Task: estimate the r2SCAN result for La2RhAs2 in P63/mmc.
Answer: shear elastic modulus 30 GPa and Young's modulus E 81 GPa

Task: estimate the PBE result for α-LiNH₂ in No. 82.
Answer: shear elastic modulus 14.9 GPa and Young's modulus E 37 GPa

Task: estimate the r2SCAN result for Si₂CN in No. 58.
Answer: shear elastic modulus 133 GPa and Young's modulus E 316 GPa

Task: estimate the r2SCAN result for LiW₆Ge in No. 200.
Answer: shear elastic modulus 133 GPa and Young's modulus E 341 GPa